Relaxed structures from a DFT study of W substituting for Mo at the coincidence interface of tetragonal MoSi2(110) with Ti-terminated TiN(111)

They can include metastable forms and reference structures, such as a clean host or a free molecule. Learned potentials proposed many of the starting structures, and made any amorphous part.

A slab (Mo23N27Si48Ti36W, net moment 5.3 μB), relaxed in r2SCAN with the first 30 atoms held:
135
Lattice="9.0347 0 0 4.4959 7.8367 0 0 0 33.79" pbc="T T F"
N 1.582 0.814 12.535
N 4.575 0.823 12.461
N 7.62 0.825 12.458
N 3.077 3.426 12.525
N 6.094 3.425 12.522
N 9.102 3.429 12.535
N 4.577 6.044 12.522
N 7.598 6.045 12.522
N 10.599 6.021 12.461
Ti 10.594 7.78 13.434
Ti 4.599 2.537 13.63
Ti 3.063 5.188 13.63
Ti 7.581 2.528 13.669
Ti 6.103 5.179 13.734
Ti 9.111 5.2 13.676
Ti 4.539 7.78 13.669
Ti 7.618 7.778 13.676
Ti 1.567 2.552 13.761
Si 3.794 1.313 15.881
Si 8.425 1.291 15.889
Si 6.064 2.585 15.906
Si 10.635 5.1 15.881
Si 3.833 6.436 15.906
Si 8.305 6.454 15.917
Mo 3.84 3.868 16.049
Mo 8.342 3.867 16.03
Mo 6.08 7.774 16.03
Mo 10.596 7.781 15.954
Si 1.594 2.567 16.229
Si 6.069 5.159 16.208
Ti 1.579 2.559 6.502
Ti 4.592 2.563 6.504
Ti 7.602 2.562 6.503
Ti 3.082 5.17 6.504
Ti 6.09 5.171 6.505
Ti 9.098 5.17 6.503
Ti 4.58 7.781 6.503
Ti 7.586 7.782 6.503
Ti 10.6 7.784 6.504
N 3.084 1.689 7.609
N 6.099 1.69 7.606
N 9.113 1.69 7.611
N 4.586 4.3 7.612
N 7.597 4.3 7.613
N 10.608 4.297 7.61
N 6.084 6.913 7.613
N 9.094 6.911 7.607
N 12.109 6.911 7.606
Ti 1.583 0.816 8.828
Ti 4.592 0.818 8.804
Ti 7.609 0.818 8.805
Ti 3.081 3.429 8.822
Ti 6.093 3.43 8.821
Ti 9.105 3.429 8.828
Ti 4.581 6.041 8.821
Ti 7.59 6.04 8.822
Ti 10.603 6.038 8.804
N 10.598 7.782 10.044
N 1.576 2.557 10.074
N 4.58 2.565 10.066
N 7.611 2.565 10.068
N 3.078 5.159 10.066
N 6.091 5.172 10.086
N 9.097 5.159 10.066
N 4.586 7.787 10.068
N 7.576 7.786 10.066
Ti 3.087 1.688 11.316
Ti 6.101 1.704 11.27
Ti 9.103 1.684 11.323
Ti 4.595 4.305 11.335
Ti 10.609 4.3 11.316
Ti 9.075 6.9 11.271
Ti 12.122 6.907 11.27
Ti 7.588 4.3 11.351
Ti 6.08 6.905 11.351
Si 2.71 0.593 18.234
Si 7.219 0.592 18.182
Mo 4.968 1.898 18.227
Si 7.223 3.209 18.235
Si 9.472 4.517 18.234
Mo 11.727 5.826 18.226
Si 4.952 7.131 18.235
Si 9.48 7.135 18.187
Mo 9.467 1.894 18.269
Si 2.727 3.223 18.305
Si 4.937 4.503 18.296
Mo 7.229 5.831 18.266
Si 3.853 1.251 20.504
Si 8.356 1.251 20.52
Si 1.559 2.547 20.524
Si 6.084 2.543 20.502
Mo 3.831 3.862 20.52
Mo 8.347 3.863 20.509
Si 6.101 5.178 20.524
Si 10.611 5.182 20.504
Si 3.807 6.473 20.502
Si 8.339 6.474 20.518
Mo 6.078 7.78 20.509
Mo 10.596 7.781 20.499
Si 2.702 0.591 22.775
Si 7.216 0.591 22.772
Mo 4.964 1.904 22.768
Mo 9.48 1.902 22.77
Si 2.708 3.212 22.78
Si 7.229 3.213 22.774
Si 4.952 4.512 22.78
Si 9.466 4.511 22.775
Mo 7.215 5.823 22.77
Mo 11.731 5.821 22.768
Si 4.958 7.133 22.774
Si 9.479 7.134 22.771
W 3.83 3.863 25.023
Mo 8.348 3.862 25.015
Mo 6.078 7.781 25.015
Mo 10.595 7.781 25.016
Si 3.854 1.256 25.057
Si 8.371 1.26 25.059
Si 1.558 2.547 25.061
Si 6.08 2.545 25.058
Si 6.102 5.178 25.061
Si 10.616 5.18 25.057
Si 3.807 6.469 25.058
Si 8.324 6.465 25.058
Mo 4.966 1.901 27.209
Mo 9.482 1.903 27.211
Mo 7.214 5.822 27.211
Mo 11.729 5.824 27.209
Si 2.682 0.58 27.291
Si 7.2 0.581 27.295
Si 2.733 3.227 27.307
Si 7.249 3.226 27.291
Si 4.928 4.498 27.307
Si 9.447 4.499 27.291
Si 4.979 7.145 27.292
Si 9.495 7.144 27.295

A slab (Mo23N27Si48Ti36W, net moment 5.3 μB), relaxed in r2SCAN with the first 30 atoms held:
135
Lattice="9.0347 0 0 4.4959 7.8367 0 0 0 33.79" pbc="T T F"
N 1.582 0.814 12.535
N 4.575 0.823 12.461
N 7.62 0.825 12.458
N 3.077 3.426 12.525
N 6.094 3.425 12.522
N 9.102 3.429 12.535
N 4.577 6.044 12.522
N 7.598 6.045 12.522
N 10.599 6.021 12.461
Ti 10.594 7.78 13.434
Ti 4.599 2.537 13.63
Ti 3.063 5.188 13.63
Ti 7.581 2.528 13.669
Ti 6.103 5.179 13.734
Ti 9.111 5.2 13.676
Ti 4.539 7.78 13.669
Ti 7.618 7.778 13.676
Ti 1.567 2.552 13.761
Si 3.794 1.313 15.881
Si 8.425 1.291 15.889
Si 6.064 2.585 15.906
Si 10.635 5.1 15.881
Si 3.833 6.436 15.906
Si 8.305 6.454 15.917
Mo 3.84 3.868 16.049
Mo 8.342 3.867 16.03
Mo 6.08 7.774 16.03
Mo 10.596 7.781 15.954
Si 1.594 2.567 16.229
Si 6.069 5.159 16.208
Ti 1.579 2.559 6.502
Ti 4.592 2.563 6.504
Ti 7.603 2.563 6.503
Ti 3.082 5.17 6.504
Ti 6.09 5.172 6.505
Ti 9.098 5.17 6.503
Ti 4.58 7.782 6.503
Ti 7.586 7.782 6.503
Ti 10.6 7.784 6.504
N 3.084 1.689 7.61
N 6.099 1.69 7.606
N 9.113 1.69 7.611
N 4.586 4.3 7.612
N 7.597 4.3 7.613
N 10.608 4.297 7.61
N 6.084 6.913 7.613
N 9.094 6.911 7.607
N 12.109 6.912 7.606
Ti 1.583 0.816 8.828
Ti 4.592 0.818 8.804
Ti 7.609 0.818 8.804
Ti 3.081 3.429 8.822
Ti 6.093 3.43 8.821
Ti 9.104 3.429 8.828
Ti 4.581 6.041 8.821
Ti 7.59 6.04 8.821
Ti 10.603 6.038 8.804
N 10.598 7.782 10.044
N 1.576 2.557 10.074
N 4.58 2.565 10.066
N 7.611 2.565 10.068
N 3.078 5.159 10.066
N 6.091 5.172 10.086
N 9.097 5.159 10.066
N 4.586 7.787 10.068
N 7.576 7.786 10.066
Ti 3.087 1.688 11.316
Ti 6.101 1.704 11.27
Ti 9.103 1.684 11.323
Ti 4.595 4.305 11.335
Ti 10.609 4.3 11.316
Ti 9.075 6.9 11.271
Ti 12.122 6.907 11.27
Ti 7.588 4.3 11.351
Ti 6.08 6.905 11.35
Si 2.71 0.594 18.234
Si 7.218 0.592 18.182
Mo 4.967 1.898 18.226
Si 7.223 3.209 18.235
Si 9.472 4.517 18.234
Mo 11.727 5.827 18.225
Si 4.952 7.131 18.235
Si 9.48 7.135 18.187
Mo 9.467 1.894 18.269
Si 2.727 3.223 18.305
Si 4.937 4.504 18.296
Mo 7.229 5.831 18.265
Si 3.853 1.251 20.505
Si 8.355 1.251 20.521
Si 1.559 2.547 20.525
Si 6.083 2.543 20.502
Mo 3.83 3.863 20.519
Mo 8.347 3.863 20.509
Si 6.101 5.178 20.526
Si 10.611 5.181 20.503
Si 3.807 6.473 20.501
Si 8.338 6.474 20.518
Mo 6.078 7.781 20.509
Mo 10.596 7.781 20.499
Si 2.702 0.592 22.776
Si 7.216 0.591 22.774
Mo 4.964 1.904 22.767
Mo 9.48 1.902 22.77
Si 2.709 3.212 22.783
Si 7.228 3.213 22.776
Si 4.952 4.512 22.784
Si 9.465 4.511 22.772
Mo 7.215 5.823 22.77
Mo 11.73 5.821 22.767
Si 4.959 7.133 22.771
Si 9.479 7.134 22.773
Mo 3.831 3.86 25.018
Mo 8.347 3.862 25.013
Si 10.616 5.177 25.048
Si 3.809 6.467 25.048
Mo 6.079 7.781 25.013
Mo 10.594 7.783 25.016
Si 3.853 1.259 25.057
Si 8.37 1.259 25.061
Si 1.558 2.546 25.062
Si 6.076 2.547 25.058
Si 6.103 5.178 25.062
Si 8.325 6.466 25.061
Mo 4.965 1.903 27.209
Mo 9.482 1.903 27.211
Mo 7.213 5.822 27.211
W 11.73 5.822 27.196
Si 2.682 0.581 27.287
Si 7.199 0.574 27.306
Si 2.73 3.232 27.307
Si 7.248 3.225 27.287
Si 4.924 4.503 27.307
Si 9.449 4.501 27.296
Si 4.976 7.143 27.297
Si 9.501 7.141 27.306

A slab (Mo23N27Si48Ti36W, net moment 1.8 μB), relaxed in r2SCAN with the first 30 atoms held:
135
Lattice="9.0347 0 0 4.4959 7.8367 0 0 0 33.79" pbc="T T F"
N 1.582 0.814 12.535
N 4.575 0.823 12.461
N 7.62 0.825 12.458
N 3.077 3.426 12.525
N 6.094 3.425 12.522
N 9.102 3.429 12.535
N 4.577 6.044 12.522
N 7.598 6.045 12.522
N 10.599 6.021 12.461
Ti 10.594 7.78 13.434
Ti 4.599 2.537 13.63
Ti 3.063 5.188 13.63
Ti 7.581 2.528 13.669
Ti 6.103 5.179 13.734
Ti 9.111 5.2 13.676
Ti 4.539 7.78 13.669
Ti 7.618 7.778 13.676
Ti 1.567 2.552 13.761
Si 3.794 1.313 15.881
Si 8.425 1.291 15.889
Si 6.064 2.585 15.906
Si 10.635 5.1 15.881
Si 3.833 6.436 15.906
Si 8.305 6.454 15.917
Mo 3.84 3.868 16.049
Mo 8.342 3.867 16.03
Mo 6.08 7.774 16.03
Mo 10.596 7.781 15.954
Si 1.594 2.567 16.229
Si 6.069 5.159 16.208
W 10.617 5.905 4.613
Ti 1.577 2.588 6.467
Ti 4.589 2.557 6.493
Ti 7.605 2.558 6.492
Ti 3.007 5.211 6.508
Ti 6.089 5.173 6.497
Ti 9.174 5.209 6.506
Ti 10.601 7.691 6.485
Ti 4.561 7.775 6.477
Ti 7.601 7.776 6.478
N 3.077 1.687 7.583
N 6.099 1.705 7.582
N 9.119 1.687 7.584
N 4.609 4.281 7.595
N 7.574 4.282 7.594
N 6.084 6.919 7.586
N 9.095 6.917 7.647
N 12.108 6.918 7.649
N 10.608 4.296 7.665
Ti 1.583 0.817 8.81
Ti 4.594 0.832 8.791
Ti 7.606 0.833 8.792
Ti 3.094 3.419 8.816
Ti 6.093 3.425 8.818
Ti 9.091 3.42 8.821
Ti 4.594 6.033 8.812
Ti 7.579 6.032 8.812
Ti 10.603 6.043 8.883
N 10.597 7.791 10.049
N 1.576 2.556 10.067
N 4.58 2.562 10.066
N 7.611 2.563 10.068
N 3.085 5.155 10.072
N 6.091 5.172 10.082
N 9.089 5.155 10.072
N 4.587 7.788 10.059
N 7.575 7.786 10.057
Ti 3.086 1.687 11.314
Ti 6.101 1.698 11.261
Ti 9.105 1.683 11.321
Ti 4.59 4.308 11.329
Ti 7.592 4.303 11.344
Ti 10.608 4.294 11.321
Ti 6.08 6.905 11.347
Ti 9.067 6.904 11.274
Ti 12.13 6.91 11.274
Si 2.709 0.593 18.235
Si 7.217 0.591 18.183
Mo 4.968 1.897 18.222
Si 7.224 3.21 18.236
Si 9.472 4.518 18.233
Mo 11.727 5.827 18.224
Si 4.952 7.13 18.234
Si 9.481 7.136 18.188
Mo 9.467 1.894 18.269
Si 2.728 3.223 18.306
Si 4.936 4.503 18.296
Mo 7.229 5.831 18.266
Si 3.855 1.252 20.506
Si 8.356 1.251 20.518
Si 1.559 2.547 20.523
Si 6.082 2.542 20.503
Mo 3.834 3.857 20.516
Mo 8.349 3.863 20.512
Si 6.101 5.178 20.523
Si 10.615 5.184 20.507
Si 3.803 6.471 20.504
Si 8.338 6.473 20.516
Mo 6.077 7.779 20.512
Mo 10.593 7.786 20.497
Si 2.697 0.589 22.772
Si 7.217 0.585 22.766
Mo 4.964 1.904 22.784
Mo 9.48 1.902 22.769
Si 2.708 3.218 22.776
Si 7.233 3.216 22.772
Si 4.948 4.515 22.776
Si 9.475 4.515 22.792
Mo 7.215 5.822 22.769
Mo 11.731 5.819 22.755
Si 4.95 7.128 22.791
Si 9.483 7.13 22.765
Si 8.368 1.258 25.043
Si 1.562 2.548 25.044
Mo 3.828 3.866 25.015
Mo 8.367 3.874 25.028
Si 6.099 5.176 25.044
Si 8.327 6.467 25.043
Mo 6.058 7.77 25.028
Mo 10.598 7.776 25.011
Si 3.849 1.255 25.061
Si 6.082 2.548 25.061
Si 10.649 5.195 25.103
Si 3.777 6.448 25.105
Si 7.198 0.598 27.247
Mo 4.969 1.897 27.196
Mo 9.485 1.906 27.194
Mo 7.209 5.82 27.194
Si 9.481 7.154 27.247
Si 2.667 0.569 27.314
Si 2.743 3.195 27.251
Si 7.265 3.232 27.314
Si 4.95 4.474 27.251
Si 9.447 4.503 27.294
Si 4.975 7.145 27.294

A slab (Mo23N27Si48Ti36W, net moment 3.1 μB), relaxed in r2SCAN with the first 30 atoms held:
135
Lattice="9.0347 0 0 4.4959 7.8367 0 0 0 33.79" pbc="T T F"
N 1.582 0.814 12.535
N 4.575 0.823 12.461
N 7.62 0.825 12.458
N 3.077 3.426 12.525
N 6.094 3.425 12.522
N 9.102 3.429 12.535
N 4.577 6.044 12.522
N 7.598 6.045 12.522
N 10.599 6.021 12.461
Ti 10.594 7.78 13.434
Ti 4.599 2.537 13.63
Ti 3.063 5.188 13.63
Ti 7.581 2.528 13.669
Ti 6.103 5.179 13.734
Ti 9.111 5.2 13.676
Ti 4.539 7.78 13.669
Ti 7.618 7.778 13.676
Ti 1.567 2.552 13.761
Si 3.794 1.313 15.881
Si 8.425 1.291 15.889
Si 6.064 2.585 15.906
Si 10.635 5.1 15.881
Si 3.833 6.436 15.906
Si 8.305 6.454 15.917
Mo 3.84 3.868 16.049
Mo 8.342 3.867 16.03
Mo 6.08 7.774 16.03
Mo 10.596 7.781 15.954
Si 1.594 2.567 16.229
Si 6.069 5.159 16.208
W 3.06 1.675 4.651
Ti 3.089 0.012 6.52
Ti 1.634 2.525 6.519
Ti 4.53 2.525 6.514
Ti 7.601 2.555 6.494
Ti 3.081 5.148 6.476
Ti 6.083 5.175 6.494
Ti 9.103 5.173 6.494
Ti 4.602 7.793 6.473
Ti 10.581 7.793 6.476
N 6.11 1.667 7.594
N 9.099 1.666 7.599
N 4.572 4.321 7.599
N 7.596 4.299 7.595
N 10.62 4.32 7.599
N 6.058 6.912 7.602
N 9.119 6.911 7.597
N 12.108 6.912 7.561
N 3.084 1.689 7.748
Ti 4.612 0.806 8.832
Ti 7.608 0.807 8.784
Ti 6.089 3.429 8.803
Ti 9.106 3.428 8.812
Ti 3.081 3.451 8.849
Ti 4.571 6.046 8.8
Ti 7.589 6.043 8.805
Ti 10.612 6.043 8.785
Ti 1.564 0.805 8.856
N 1.571 2.559 10.084
N 4.585 2.568 10.074
N 7.61 2.563 10.057
N 3.077 5.165 10.071
N 6.088 5.173 10.076
N 9.099 5.16 10.056
N 4.581 7.784 10.072
N 7.575 7.78 10.075
N 10.603 7.779 10.05
Ti 3.086 1.688 11.321
Ti 6.105 1.709 11.271
Ti 9.101 1.688 11.324
Ti 4.599 4.306 11.335
Ti 7.588 4.3 11.34
Ti 10.604 4.299 11.317
Ti 9.072 6.895 11.272
Ti 12.121 6.907 11.256
Ti 6.082 6.9 11.351
Si 2.709 0.593 18.235
Si 7.217 0.592 18.183
Mo 4.968 1.897 18.222
Si 7.224 3.21 18.236
Si 9.472 4.518 18.233
Mo 11.727 5.827 18.224
Si 4.952 7.131 18.234
Si 9.481 7.136 18.188
Mo 9.467 1.894 18.269
Si 2.728 3.224 18.306
Si 4.936 4.503 18.297
Mo 7.229 5.831 18.266
Si 3.855 1.252 20.506
Si 8.356 1.251 20.518
Si 1.559 2.547 20.523
Si 6.082 2.542 20.503
Mo 3.833 3.857 20.516
Mo 8.349 3.864 20.512
Si 6.101 5.178 20.523
Si 10.615 5.184 20.507
Si 3.803 6.471 20.504
Si 8.338 6.473 20.516
Mo 6.077 7.78 20.512
Mo 10.593 7.786 20.497
Si 2.697 0.59 22.773
Si 7.217 0.585 22.766
Mo 4.964 1.905 22.784
Mo 9.48 1.902 22.769
Si 2.708 3.219 22.776
Si 7.233 3.217 22.772
Si 4.947 4.516 22.776
Si 9.475 4.516 22.792
Mo 7.215 5.823 22.769
Mo 11.731 5.82 22.755
Si 4.95 7.128 22.791
Si 9.483 7.13 22.765
Si 8.368 1.259 25.043
Si 1.562 2.549 25.044
Mo 3.828 3.866 25.016
Mo 8.367 3.874 25.029
Si 6.098 5.176 25.044
Si 8.326 6.467 25.043
Mo 6.058 7.77 25.029
Mo 10.598 7.776 25.01
Si 3.849 1.255 25.061
Si 6.082 2.548 25.062
Si 10.649 5.195 25.102
Si 3.777 6.448 25.103
Si 7.199 0.597 27.246
Mo 4.97 1.895 27.196
Mo 9.486 1.907 27.194
Mo 7.207 5.82 27.194
Si 9.482 7.152 27.246
Si 2.667 0.569 27.314
Si 2.744 3.195 27.252
Si 7.266 3.232 27.315
Si 4.95 4.472 27.252
Si 9.446 4.504 27.294
Si 4.975 7.147 27.294
